crystal & symmetry & theory & net magnetization [μB/atom] \\
\hline
Lu3Pt4 & R-3 & DFT (r2SCAN) & 0.0 \\